DFT results

aluminium (Al) (space group Fm-3m), (111) intrinsic stacking fault, 2% biaxial compressive strain in the plane by DFT (r2SCAN) (remark: rough) -> excess volume per unit fault area, ΔV/A 0.05 Å
elemental silicon (Si) (space group Fd-3m), (111) intrinsic stacking fault, 2% biaxial tensile strain in the plane by DFT (r2SCAN) -> excess volume per unit fault area, ΔV/A 0.055 Å
cadmium(II) telluride (CdTe) (space group F-43m), (111) intrinsic stacking fault, 2% biaxial compressive strain in the plane by DFT (r2SCAN) -> excess volume per unit fault area, ΔV/A 0.013 Å, −eΔφ across the fault, going toward the cation face (φ = electrostatic potential) 0.003 eV
zinc monosulfide (ZnS) (space group F-43m), coherent (111) twin boundary, twinned by rotation, not reflection, both in-plane axes shortened by 2% by DFT (r2SCAN) -> excess volume per unit fault area, ΔV/A 0.008 Å, −eΔφ across the fault, going toward the cation face (φ = electrostatic potential) 0.001 eV
gallium monophosphide (GaP) (space group F-43m), embedded four-layer slab with hexagonal stacking on (111), both interfaces combined by DFT (r2SCAN) -> excess volume per unit fault area, ΔV/A 0.068 Å, −eΔφ across the fault, going toward the cation face (φ = electrostatic potential) -0.016 eV
rhenium (Re) (space group P6₃/mmc), I2 stacking fault on (0001), 2% biaxial tensile strain in the plane by DFT (r2SCAN) (remark: rough) -> excess volume per unit fault area, ΔV/A 0.01 Å
indium monoantimonide (InSb) (space group F-43m), coherent (111) twin boundary, rotation twin, 3% tensile strain normal to the plane, including the work done against that constant stress by DFT (r2SCAN) -> excess volume per unit fault area, ΔV/A 0.00 Å, −eΔφ across the fault, going toward the cation face (φ = electrostatic potential) -0.003 eV
carborundum (SiC) (space group F-43m), (111) intrinsic stacking fault, ε⊥ = +3% (tension positive), energies as enthalpies at the resulting constant normal stress by DFT (r2SCAN) -> excess volume per unit fault area, ΔV/A 0.017 Å, −eΔφ across the fault, going toward the cation face (φ = electrostatic potential) 0.186 eV